BiCuOTe (P4/nmm, tetragonal) | hybrid DFT (HSE06) | calculated minimum direct energy gap 0.755 eV
C6H8N2O2S (P2_1/c, monoclinic) | rVV10 | calculated minimum direct energy gap 3.037 eV
Rb2TlBr3 (Immm), on the lattice of K2TlBr3 | hybrid DFT (HSE06) | calculated minimum direct energy gap 4.502 eV
C14H18Br2At2N2 (P-1, triclinic) | DFT-PBEsol (remark: doubtful: the cell isn't fully relaxed) | calculated minimum direct energy gap 2.431 eV
BeMg2SeTe2 (Imm2, orthorhombic), (010) biaxial strain, ε = -1.2% | HSEsol | calculated minimum direct energy gap 2.272 eV | median optical excitation energy 6.055 eV
FeSbTa (P6_3mc, hexagonal) | hybrid DFT (HSE06) | calculated minimum direct energy gap 0.601 eV
Al2BaO6Sn (P4/mmm, tetragonal) | hybrid DFT (HSE06) (remark: doubtful) | calculated minimum direct energy gap 0.896 eV
Pb2S3TeZn2 (Amm2, orthorhombic), at 3 gigapascals | hybrid DFT (HSE06) | calculated minimum direct energy gap 1.578 eV
Br6CdPb2 (P-31m, trigonal), uniaxial strain ∥ [11-20]: -0.5% | hybrid DFT (HSE06) | calculated minimum direct energy gap 3.625 eV
ordered Ge0.875Si0.125 (P-4m2, tetragonal), -2.4% (001) biaxial strain, out-of-plane dimension fixed | GW (G0W0 from PBE) | calculated minimum direct energy gap 0.950 eV
Be2Zn3S4Te (R3m) | M08-SO | calculated minimum direct energy gap 4.147 eV | median optical excitation energy 9.064 eV
NaPb2GaO4 (I-42m), on the lattice of NaCd2GaO4 | DFT-PBEsol | calculated minimum direct energy gap 1.244 eV
Ag2F8Sr (I422, tetragonal) | vdW-DF-cx | calculated minimum direct energy gap 1.397 eV
PbCd4Se5 (R3m) | hybrid DFT (HSE06) | calculated minimum direct energy gap 1.764 eV
PbS (P6_3mc, hexagonal) | hybrid DFT (HSE06) | calculated minimum direct energy gap 0.781 eV; vs experiment: PbS (rocksalt, Fm-3m): smallest direct gap 0.41 eV (300 K)
AsB4PSb2 (Pmm2, orthorhombic) | HSE12s | calculated minimum direct energy gap 0.826 eV